As1 Ba4 Bi1 [Cmcm] by PBE → mean atomic volume 42.5 Å³ per atom
dicalcium stannide (Ca$_{2}$Sn) [P6$_{3}$/mmc] by PBE → mean density of states in a window of roughly ±0.2 eV centred on E$_{F}$ 0.128 states/eV per atom
S1 Se1 W1, sheet, uniaxial strain of +1% parallel to the shortest primitive vector by r²SCAN → lateral strain ε$_{lat}$ (in-plane) -0.224 %
ordered Ge$_{1.5}$Si$_{1.5}$N$_{4}$ [Pm], -1.5% equibiaxial strain in (100) by PBE → distance from Ge to its farthest first-shell neighbor 1.860 Å, out-of-plane strain ε$_{⊥}$ for the (100) orientation 1.146 %
ordered MoS$_{1.25}$Se$_{0.75}$ [P3m1], -1% equibiaxial strain in (0001) by PET-MAD-S 1.6+D3(BJ) (machine-learned potential) → strain energy 3.019 meV per atom, average in-plane normal stress (+ tensile, − compressive) -2.626 GPa
strontium monosulfide (SrS) [Fm-3m], keeping the SrSe lattice by PBEsol → Voigt–Reuss–Hill shear modulus 26.90 GPa, Young's modulus (Voigt–Reuss–Hill average) 63.07 GPa, elastic stiffness coefficient c$_{11}$ 69.58 GPa, elastic stiffness coefficient c$_{12}$ 13.36 GPa, elastic stiffness coefficient c$_{44}$ 26.12 GPa
Ga3 S2 Se1 [C2/m], +1.6% equibiaxial strain in (010) by PBE+D3(BJ) → distance from S to its farthest first-shell neighbor 2.366 Å, out-of-plane strain ε$_{⊥}$ for the (010) orientation -0.527 %
Sb2Se2Te, sheet by HSE06@PBE → ionisation energy 5.74 eV
Nd2 Ni1 Si3 [P-6m2] by PW91 → net magnetic moment μ 1.10 μ_B/atom
RhIrO4 [Cmmm] by r²SCAN → a-axis lattice constant 6.338 Å, cell parameter along the b axis 6.391 Å, length of lattice vector c 3.137 Å, crystal density 9.386 g cm⁻³, mean distance to the closest neighbouring atom 1.957 Å, d$_{min}$(O–first shell) 1.938 Å
Ag2 Al3 Ni1 [P4/mmm], +0.75% equibiaxial strain in (001) by PET-OMat-S (machine-learned potential) → mean atomic volume 15.1 Å³ per atom
ordered Ge$_{0.25}$Si$_{0.75}$ [P-4m2] by PBEsol → mean atomic volume 20.6 Å³ per atom